{"formula": "CoGa4Al", "sg": "I4/mcm, tetragonal", "case": "neutral Ga-on-Al antisite defect, 24-atom supercell", "xc": "LDA", "density of states within about 0.4 eV of the Fermi level [states/eV per atom]": 0.387}